crystal	symmetry	system	functional	remark	result
Si–N bond cleavage by aqueous NH$_{2}$O⁻ in the silicon nitride cluster model Si(NH$_{2}$)$_{2}$F-NHSiH$_{3}$	-	1 M etchant, 3 more waters treated explicitly, associative channel	r²SCAN-D4/SMD//B3LYP-D4	this method missed its lab check; probably overstates the barrier, as another protonated group would leave first; ωB97M-V's Si-N barriers are far below those from measured etch rates	Gibbs free energy barrier at 25 °C (largest rise from the reactants or any preceding minimum, including off-path minima) 59.8 kJ mol⁻¹; log10 of the Eyring rate constant per bond (s⁻¹) at 25 °C and 1 M etchant 2.3
alpha-Al2O3	R-3c	interstitial Rh, net spin 1 μB at charge +2 and 2 μB at charge +1	HSE	-	mass-weighted structural difference ΔQ = (Σ m$_{i}$ ΔR_i²)^½ between charge states +2 and +1 1.48 amu^½ Å; largest atomic displacement between the +2 and +1 charge states 0.13 Å
gaseous InMe3(NHMe2)	-	name: (dimethylamine)trimethylindium	r²SCAN-D4//ωB97X-D3(BJ)	not checked against measurements; the ion is at best metastable	vertical electron detachment energy of the weakly bound anionic fragment complex 1.18 eV
substrate-free brookite-type TiO$_{2}$ film ((100) orientation, 6 cation layers)	-	orientation given in the axes of a 9.2 × 5.4 × 5.1 Å cell, both faces clean	r²SCAN+rVV10	not checked against measurements; the k-mesh can miss a band edge	electron affinity from the bulk CBM, averaged over both surfaces 5.29 eV
gaseous Pd(acac)⁻	-	singlet, anion of: (acetylacetonato)palladium	r²SCAN-D4//ωB97X-D3(BJ)	-	triplet energy relative to the singlet (without ZPE) 0.13 eV
HfZrO4	Pc	vacancy of Zr, net spin 0 μB at charge 0 and 1 μB at charge -1	HSE	the same atoms are lower as another defect; a lower electronic state was found; one vibration describes it poorly; the host also self-traps holes; such barriers missed their lab check, and real ones can be far lower	classical barrier for hole capture at charge state -1 (configuration-coordinate diagram) 0.41 eV
low-density amorphous InGaZnO$_{4}$ (4.75 g/cm³)	-	O atom (bonded to 2 In and 1 Zn; 3.36 Å from the defect) at an O vacancy holding one H (charge +1; as H on metal; the missing O was bonded to 2 In and 1 Ga; nearest metals Ga at 1.7 Å, In at 2.1 Å, Zn at 3.3 Å, In at 3.4 Å and In at 3.6 Å)	r²SCAN	not checked against measurements; a learned potential made the glass; includes a lasting rearrangement of the glass; without the cell's charged background, about 0.2 eV higher per unit of positive charge; with the core hole its sign may differ	initial-state O 1s core-level shift (CLS) from the mean O binding energy in the defect-free film -0.23 eV; initial-state ΔBE(O 1s) vs. the same atom without the defect 0.06 eV
Pt-substituted ZrSi$_{2}$(021) (Si-terminated, one Si → Pt, site depth 5.3 Å)	-	axes c < a < b	rev-vdW-DF2	this method missed its lab check on pure metals	Pt_Si defect formation energy with chemical potentials from solid Pt and solid Si -0.06 eV
(0001)-oriented β-Si$_{3}$N$_{4}$ with 6.0 NH$_{2}$ and 6.0 NH surface species per nm²	-	band of the Mo-N stretch of N bonded to Mo and Si (mixed with the twist of NH2 bonded to two Si; Si-N stretch of N bonded to Mo and Si; one mode per cell) at the reacting site before the step N-MoF5* + NH3 → N-MoF4(NH2)* + HF (earlier: MoF6 binds at N-H and loses F as HF; one surface proton had also moved), cell covering 1.5 square nanometres	GGA-PBEsol	-	mean bond length ⟨r⟩ of the stretching bonds 1.784 Å
HfO2 on In-terminated InP(001)	-	model's 10 In atoms bonded to two O and two P in the InP in a stack	PBEsol on HSE06 geometries	atoms' shifts narrowly missed their lab check; one small model of the interface	mean initial-state ΔBE(In 3d) relative to the InP interior average -0.23 eV; minimum In 3d binding-energy shift in the initial-state approximation, referenced to the mean line inside the InP -0.37 eV; maximum In 3d BE shift in the initial-state approximation, referenced to the mean BE inside the InP -0.12 eV
Cu$_{2}$O(100) with 5.6×10¹⁴ cm⁻² bridging OH (copper native oxide model)	-	reaction O-[C6H11]* + HfCl4 → O-HfCl3* + [C6H11]Cl at a full inhibitor layer of 3-hexyne (bound by hexyne + H* → C6H11*; 2.8 per nm²), less one molecule per cell,, A = 1.43 nm², P = 10 Pa	transition-state theory on HSE06-D3(BJ)//r²SCAN+rVV10	not checked against measurements; a higher saddle may lie on the way; a surface atom is drawn up, over an unknown barrier; an unconfirmed saddle; other bonds change too; with estimated vibrations	log10 of the first-order rate constant for reaction of the adsorbed species, in s⁻¹, at 250 °C -23.4
AlEt3 adsorbed on Ru(0001), with a quarter layer of O in hcp hollows (2×2)	-	coverage 0.99 per nm², intact	rev-vdW-DF2	not checked against measurements; counts from the monomer, though the vapour can be largely dimers	ΔE$_{ads}$ (negative means binding) -2.15 eV
aqueous conversion of [In(C6H15NO3)(H2O)3]³⁺ (capped octahedral, singlet, ligand bound by 3 alcohol OH and 1 amine N, protonated at coordinated alcohol O ×3) to [In(C6H15NO3)(H2O)5]³⁺ (octahedral, singlet, ligand bound by 1 alcohol O, protonated at alcohol O ×2 and amine N)	-	balanced by liquid water; ligand, in any protonation state: triethanolamine	r²SCAN-D4/SMD//B3LYP-D4 with no outer waters	not checked against measurements	standard-state Gibbs free energy change (25 °C) 12.3 kJ mol⁻¹
B–F bond cleavage in [B(OH)$_{2}$F-F]⁻ by OH⁻ in aqueous solution	-	3 extra explicit H2O, [etchant] = 1 M, dissociative mechanism	LC-ωPBE-D3(BJ)/SMD//B3LYP-D4	this method missed its lab check; the change with temperature is unreliable; continuum solvation is poor at so high a charge	log10 of the Eyring rate constant per bond (s⁻¹) at 80 °C and 1 M etchant -1.6
a-In-Ga-O (cation ratio In:Ga = 1:5)	-	In atom (neighbours O at 2.06, 2.11, 2.14, 2.14, 2.41 and 2.52 Å; nearest metal Ga at 2.92 Å; 3.45 Å from the defect) at interstitial H (charge 0; as H on metal; nearest metals Ga at 2.2 Å, Ga at 2.9 Å, In at 3.1 Å, Ga at 3.3 Å and Ga at 3.3 Å)	r²SCAN	a learned potential made the glass; the structure isn't a minimum in HSE06; this form is never the stable one in HSE06	l = 0 component of the spin population in the atom's PAW augmentation sphere 0.000 electrons; p contribution to the atom's net spin in its projector augmented-wave (PAW) sphere 0.000 electrons; net spin of d character in the atom's projector augmented-wave sphere 0.000 electrons
rhombohedral MoAl$_{5}$	R$\bar{3}$c	structure optimized with r2SCAN	r²SCAN + SOC + Boltzmann transport with a constant mean free path	not checked against measurements	orbital magnetoresistance with the field perpendicular to the current (three-axis average, field × mean free path = 100 T nm) 1.8 %; orbital magnetoresistance with the field perpendicular to the current (three-axis average, field × mean free path = 1000 T nm) 33 %; longitudinal Lorentz-force magnetoresistance Δρ/ρ$_{0}$ (three-axis mean, B × mean free path = 100 T nm) 0.85 %; longitudinal Lorentz-force magnetoresistance Δρ/ρ$_{0}$ (three-axis mean, B × mean free path = 1000 T nm) 19 %
Lu-doped wurtzite GaN with Lu on 33.3% of cation sites	-	(0001) epitaxial film, +3% biaxial strain, alloy modeled by one Ga$_{32}$Lu$_{16}$N$_{48}$ SQS	DFT-LDA	not checked against measurements	lattice parameter a 3.427 Å; c-axis lattice parameter 5.037 Å
a-In–Ga–Zn–O with cation ratio In:Ga:Zn = 1:1:2	-	O atom (of a hydroxyl; neighbours Ga at 1.85 Å (which has 4 O), In at 2.36 Å (4 O), In at 2.44 Å (5 O); H at 0.984 Å; 0.98 Å from the defect) at interstitial H (charge -1; as a hydroxyl; nearest metals Ga at 2.4 Å, In at 2.7 Å, In at 2.8 Å, Zn at 3.0 Å and In at 3.0 Å)	HSE06 ΔSCF on r²SCAN geometries	a learned potential made the glass; it may ionize in a larger cell; metals trap two of the electrons, and in HSE06 such forms are almost never as stable as charge +1; includes a lasting rearrangement of the glass; without the cell's charged background, about 0.2 eV higher per unit of positive charge	ΔE$_{B}$(O 1s) with respect to the pristine-film O average 0.91 eV
gas-phase reaction Ge(NEt2)4 → GeH(NEt2)3 + EtN=CHMe	-	-	transition-state theory on ωB97M(2)//PBE0-D3(BJ)	not checked against measurements	lg(k∞/s⁻¹) at T = 200 °C -19.4; lg(k∞/s⁻¹) at T = 300 °C -13.7; lg(k∞/s⁻¹) at T = 400 °C -9.6
cubic BN	F$\bar{4}$3m	nitrogen vacancies, +1 charge state, 1 × 10²⁰ defects per cm³, at 300 K within the relaxation time approximation, excluding scattering by free carriers	r²SCAN + T-matrix and Boltzmann transport	this method missed its lab check on dopants that give free carriers; the defect's scattering is probably a little low; a lower structure may have been missed; this charge state may not be the stable one	50% accumulation frequency of the lattice thermal conductivity 6.4 THz; MFP below which phonons contribute 50% of the lattice thermal conductivity 510 nm
Si	Fd-3m	under a constant hydrostatic tension of 2 GPa, in tension along [100], other stresses relaxed, stress and strain counted from the hydrostatic state	r²SCAN	-	length of the most stretched Si–Si bond at 0% tensile strain 2.373 Å; length of the most stretched Si–Si bond at 1% tensile strain 2.377 Å; length of the most stretched Si–Si bond at 2.5% tensile strain 2.383 Å; length of the most stretched Si–Si bond at 5% tensile strain 2.395 Å; length of the most stretched Si–Si bond at 7.5% tensile strain 2.409 Å; length of the most stretched Si–Si bond at 10% tensile strain 2.425 Å
B out-diffusion at the Si-terminated tetragonal MoSi$_{2}$(112) surface	-	B areal density 1.2 nm⁻², from the energetically preferred site 2.15–4.3 Å below the surface to that in the top 2.15 Å	BEEF-vdW + harmonic transition-state theory on rescaled rev-vdW-DF2 geometries and vibrations	not checked against measurements; a lower route may have been missed	log₁₀[k(200 °C)/s⁻¹] -1.1; log₁₀[k(300 °C)/s⁻¹] 1.4; log₁₀[k(400 °C)/s⁻¹] 3.1
a shorted capacitor of wurtzite Al0.67Sc0.33N (0001) between Au(111) electrodes	-	8 cation planes thick, ordered alloy with zigzag chains of the rarer cation, fcc Au strained to fit the film, abrupt single-domain model, planes counted from the interface that the polarization points away from	r²SCAN+rVV10	not checked against measurements; an electrode reconstructed	mean net Bader charge on the cations of cation layer 7 2.24 e; mean net Bader charge on the cations of cation layer 8 2.20 e
cubic Ir	Fm$\bar{3}$m	isolated 0.68 nm thick (110) slab, number of atomic layers N = 5	RPBE on rescaled r²SCAN geometries	functionals differ widely on its moments	max. site magnetic moment 0.12 μ_B; minimum local magnetic moment (negative if antiparallel to the largest) 0.02 μ_B; net total of the atom-resolved magnetic moments (5-atom cell) 0.42 μ_B
the gas-phase ligand exchange MoO2Br2 + AlH3 → MoH(O)2Br + AlH2Br	-	-	PBE0-D3(BJ)//ωB97X-D3(BJ)	not checked against measurements	enthalpy change of the reaction at 298 K -25.2 kJ mol⁻¹
rhombohedral LaAlO3	R-3c	F on O's site, in its lowest form at each charge	HSE	rough, as the host's stress is far from linear; not checked against measurements	lowest principal elastic dipole moment at charge +1 and E$_{F}$ = E$_{v}$ (positive sign: defect expands the lattice) 0.8 eV; P$_{2}$ (principal elastic dipole components ordered P$_{1}$ ≤ P$_{2}$ ≤ P$_{3}$, positive = expansive), q = +1, E$_{F}$ = E$_{VBM}$ 1.6 eV; elastic dipole tensor, max. principal value (q = +1, E$_{F}$ at VBM, > 0 for expansion) 1.6 eV
a-Ta$_{2}$O$_{5}$ with an OH site density of 4.7 sites/nm²	-	reaction OH* + Hacac → acac* + H2O (Hacac = acetylacetone (enol)), A = 1.27 nm², P = 10 Pa	transition-state theory on HSE06-D3(BJ)//r²SCAN+rVV10	r2SCAN+rVV10 missed its lab check on sticking probabilities; one patch of a glass that a learned potential made; the slab has a lower form	log10 of net reaction events per site per second at 150 °C, disregarding competing reactions 4.4; log10 of net reaction events per site per second at 250 °C, disregarding competing reactions 4.4; log10 of net reaction events per site per second at 350 °C, disregarding competing reactions 4.3; log10 of net reaction events per site per second at 450 °C, disregarding competing reactions 4.2
sandwich of non-crystalline Al$_{2}$O$_{3}$ between molybdenum (110) slabs enriched in oxygen by 6.2 atoms per nm²	-	Mo atom (bonded to 3 O at 2.09 to 2.14 Å and 4 Mo at 2.72 to 3.20 Å; in the electrode's outer plane) in a stack	PBEsol ΔSCF on r²SCAN geometries	atoms' shifts narrowly missed their lab check; one small model of the interface; the stack has a lower, rebuilt form	E$_{B}$(Mo 3d5/2) relative to E$_{F}$, calibrated to one measured peak 228.57 eV; XPS binding-energy shift of Mo 3d referenced to the average line in the electrode's interior 0.44 eV; Mo 3d XPS shift (initial-state part, referenced to the average peak position inside the electrode) 0.57 eV; final-state contribution to the Mo 3d core-level shift relative to the mean line inside the electrode -0.13 eV
amorphous HfF$_{4}$ (a-HfF$_{4}$)	-	reaction Hf(hfac)2* + 2 F* → Hf vacancy + HfF2(hfac)2(g) at a top Hf atom (originally bonded to 6 F), simulation cell with a 1.39 nm² cross-section parallel to the surface	r²SCAN+rVV10	not checked against measurements; a state may be metastable; one site of one small amorphous model	energy cost of releasing the etch product from the surface into the gas phase 3.44 eV
Si-C bond breaking by aqueous F⁻ etchant on SiC or SiCO (both represented by the Si(OH)$_{3}$-CH$_{2}$SiH$_{3}$ cluster)	-	1 M etchant, 4 more waters treated explicitly, associative channel	B3LYP-D4/C-PCM	this method missed its lab check	free energy rise between the two structures that determine the ωB97M-V barrier (25 °C) 157.3 kJ mol⁻¹
surface reaction between WCl$_{6}$* and AlH$_{2}$* giving WCl$_{5}$* and AlH$_{2}$Cl* on tungsten (110)	-	-	RPBE//rev-vdW-DF2	only an estimate, as no saddle converged	reaction barrier referenced to the separately adsorbed reactants 0.34 eV
baddeleyite-type HfO$_{2}$	-	Fe interstitial defect (Fe$_{\mathrm{i}}$), charge -1, spin 1/2, about C1 symmetry, nucleus: Hf with 7 O at 2.10 to 2.26 Å and 1 Fe at 2.70 Å, 2.7 Å from the atom with the most spin	PBEsol on HSE06 geometries	hardly checked against measurements for such a metal; the orbital term is left out, and may be large; the isotropic part lacks core polarization	isotropic component of the ¹⁷⁷Hf hyperfine tensor -3.96 MHz; axial hyperfine constant b of hafnium-177 with A∥ = a + 2b -1.68 MHz